Computed values

gaseous CoCl2(OH), name: dichloro(hydroxo)cobalt
functional: binary-encounter-Bethe (BEB) theory on Hartree-Fock orbitals with an ωB97M-V threshold
remark: not checked against measurements
total electron-impact ionization cross section at 12 eV: 0.0113 Å²

gaseous CrBr, name: chromium monobromide
functional: binary-encounter-Bethe (BEB) theory on Hartree-Fock orbitals with an ωB97M-V threshold
remark: not checked against measurements
total electron-impact ionization cross section at 12 eV: 1.21 Å²